Simulation summary

Compound; Symmetry; Method; Result
AgHfSc; C2/m; r²SCAN; "unscreened free-electron (Drude) plasma energy 2.56 eV; minimum unscreened plasma energy over polarizations 2.20 eV; ħω of the lowest plasmon 12.83 eV; Q_LSP (−ε′/ε″) at 633 nm 0.25; αs (opaque sample) 41 %; VLT (10 nm film) 25 %"
AlIr2TaY; I-4m2; r²SCAN; "unscreened free-electron (Drude) plasma energy 3.42 eV; minimum unscreened plasma energy over polarizations 2.86 eV; ħω of the lowest plasmon 15.95 eV; αs (opaque sample) 46 %; VLT (10 nm film) 28 %; spectral width of the hyperbolic regime 0.00 eV"
SnCuNiY; F-43m; r²SCAN; "unscreened free-electron (Drude) plasma energy 3.80 eV; ħω of the lowest plasmon 14.35 eV; Q_LSP (−ε′/ε″) at 633 nm 0.25; αs (opaque sample) 46 %; VLT (10 nm film) 29 %; average interband ε₂ between 800 and 2500 nm 28"
Zn4Pd2Ir; I4/mmm; r²SCAN; "unscreened free-electron (Drude) plasma energy 5.59 eV; minimum unscreened plasma energy over polarizations 4.78 eV; ħω of the lowest plasmon 12.85 eV; Q_LSP (−ε′/ε″) at 633 nm 0.04; αs (opaque sample) 42 %; VLT (10 nm film) 29 %"
LiMgPtAl; F-43m; r²SCAN; "unscreened free-electron (Drude) plasma energy 7.62 eV; ħω of the lowest plasmon 6.88 eV; Q_LSP (−ε′/ε″) at 633 nm 3.7; αs (opaque sample) 21 %; VLT (10 nm film) 64 %; average interband ε₂ between 800 and 2500 nm 18"
ZnAg2Ca5; I4/mcm; r²SCAN; "unscreened free-electron (Drude) plasma energy 3.21 eV; minimum unscreened plasma energy over polarizations 3.12 eV; ħω of the lowest plasmon 4.12 eV; optical transparency window width ΔE above the plasmon 0.00 eV; Q_LSP (−ε′/ε″) at 633 nm 1.6; αs (opaque sample) 25 %"
Pd6In2B; Fm-3m; r²SCAN; "unscreened free-electron (Drude) plasma energy 4.28 eV; Q_LSP (−ε′/ε″) at 633 nm 0.65; αs (opaque sample) 36 %; VLT (10 nm film) 28 %; average interband ε₂ between 800 and 2500 nm 40"
PdS2; Pnnm; r²SCAN; "unscreened free-electron (Drude) plasma energy 4.44 eV; minimum unscreened plasma energy over polarizations 4.04 eV; ħω of the lowest plasmon 3.99 eV; optical transparency window width ΔE above the plasmon 0.00 eV; αs (opaque sample) 45 %; VLT (10 nm film) 55 %"
HfYLa2P4; P2/m; r²SCAN; "unscreened free-electron (Drude) plasma energy 3.77 eV; minimum unscreened plasma energy over polarizations 3.72 eV; ħω of the lowest plasmon 1.02 eV; optical transparency window width ΔE above the plasmon 0.17 eV; αs (opaque sample) 62 %; VLT (10 nm film) 39 %"
CrMoNb6; I4/mmm; r²SCAN; "unscreened free-electron (Drude) plasma energy 6.44 eV; minimum unscreened plasma energy over polarizations 5.44 eV; ħω of the lowest plasmon 10.68 eV; Q_LSP (−ε′/ε″) at 633 nm 0.09; αs (opaque sample) 32 %; VLT (10 nm film) 17 %"
RhZrY; Pmmn; r²SCAN; "unscreened free-electron (Drude) plasma energy 3.56 eV; minimum unscreened plasma energy over polarizations 1.68 eV; ħω of the lowest plasmon 11.92 eV; Q_LSP (−ε′/ε″) at 633 nm 0.22; αs (opaque sample) 42 %; VLT (10 nm film) 28 %"
Al2AgMg; Cmcm; r²SCAN; "unscreened free-electron (Drude) plasma energy 6.34 eV; minimum unscreened plasma energy over polarizations 5.34 eV; ħω of the lowest plasmon 12.81 eV; Q_LSP (−ε′/ε″) at 633 nm 0.20; αs (opaque sample) 31 %; VLT (10 nm film) 13 %"
Sr2MgGa3Ge4; P-4m2; r²SCAN; "unscreened free-electron (Drude) plasma energy 5.41 eV; minimum unscreened plasma energy over polarizations 1.52 eV; ħω of the lowest plasmon 13.29 eV; αs (opaque sample) 41 %; VLT (10 nm film) 19 %; spectral width of the hyperbolic regime 0.95 eV"
Mo4VNb3; Pmmm; r²SCAN; "unscreened free-electron (Drude) plasma energy 7.61 eV; minimum unscreened plasma energy over polarizations 6.86 eV; ħω of the lowest plasmon 11.14 eV; Q_LSP (−ε′/ε″) at 633 nm 0.10; αs (opaque sample) 32 %; VLT (10 nm film) 17 %"
Au5Sn; R32; r²SCAN; "unscreened free-electron (Drude) plasma energy 6.63 eV; minimum unscreened plasma energy over polarizations 6.03 eV; Q_LSP (−ε′/ε″) at 633 nm 1.3; αs (opaque sample) 26 %; VLT (10 nm film) 29 %; spectral width of the hyperbolic regime 0.00 eV"
Ca2Pt3Sb; R-3m; r²SCAN; "unscreened free-electron (Drude) plasma energy 5.17 eV; minimum unscreened plasma energy over polarizations 4.03 eV; ħω of the lowest plasmon 11.97 eV; Q_LSP (−ε′/ε″) at 633 nm 0.71; αs (opaque sample) 32 %; VLT (10 nm film) 36 %"
Ir4Ru4Ni; I4/mmm; r²SCAN; "unscreened free-electron (Drude) plasma energy 5.38 eV; minimum unscreened plasma energy over polarizations 5.00 eV; Q_LSP (−ε′/ε″) at 633 nm 0.74; αs (opaque sample) 21 %; VLT (10 nm film) 9 %; spectral width of the hyperbolic regime 0.00 eV"
EuAuAs; P63/mmc; r²SCAN; "unscreened free-electron (Drude) plasma energy 1.45 eV; minimum unscreened plasma energy over polarizations 0.66 eV; ħω of the lowest plasmon 13.19 eV; αs (opaque sample) 58 %; VLT (10 nm film) 26 %; spectral width of the hyperbolic regime 0.00 eV"
SnPd3Sc4; R-3m; r²SCAN; "unscreened free-electron (Drude) plasma energy 4.22 eV; minimum unscreened plasma energy over polarizations 3.67 eV; ħω of the lowest plasmon 12.62 eV; Q_LSP (−ε′/ε″) at 633 nm 0.17; αs (opaque sample) 44 %; VLT (10 nm film) 44 %"
Sn2Pd5La; Immm; r²SCAN; "unscreened free-electron (Drude) plasma energy 3.71 eV; minimum unscreened plasma energy over polarizations 3.26 eV; Q_LSP (−ε′/ε″) at 633 nm 0.28; αs (opaque sample) 39 %; VLT (10 nm film) 29 %; spectral width of the hyperbolic regime 0.00 eV"
Ni6Al3Si; P21/m; r²SCAN; "unscreened free-electron (Drude) plasma energy 4.66 eV; minimum unscreened plasma energy over polarizations 3.86 eV; ħω of the lowest plasmon 18.72 eV; Q_LSP (−ε′/ε″) at 633 nm 0.30; αs (opaque sample) 39 %; VLT (10 nm film) 36 %"
Ta2ScYGe2; P4mm; r²SCAN; "unscreened free-electron (Drude) plasma energy 3.54 eV; minimum unscreened plasma energy over polarizations 2.13 eV; ħω of the lowest plasmon 17.22 eV; αs (opaque sample) 50 %; VLT (10 nm film) 25 %; spectral width of the hyperbolic regime 0.00 eV"
Al3Au5; P4/mmm; r²SCAN; "unscreened free-electron (Drude) plasma energy 6.69 eV; minimum unscreened plasma energy over polarizations 4.29 eV; ħω of the lowest plasmon 15.44 eV; Q_LSP (−ε′/ε″) at 633 nm 0.41; αs (opaque sample) 30 %; VLT (10 nm film) 22 %"
In4Pt2Ni; R-3m; r²SCAN; "unscreened free-electron (Drude) plasma energy 5.96 eV; minimum unscreened plasma energy over polarizations 5.59 eV; ħω of the lowest plasmon 11.86 eV; Q_LSP (−ε′/ε″) at 633 nm 0.63; αs (opaque sample) 30 %; VLT (10 nm film) 28 %"